crystal, system, functional, internal C-H bond length of the adsorbate [angstrom]
Rh(CH2CHCH2)3 on CH2CHCH2-precovered Rh(111) (1.9 CH2CHCH2/nm²), 1.57 nm² cell, rev-vdW-DF2, 1.29